DFT results

1. Hg2SiS4 (I-4), Ga substituting for Hg (site 2 of 2), 1 in 10: DFT-LDA (remark: doubtful: it includes the strain energy of another functional's geometry) substitution energy E_sub 0.1 eV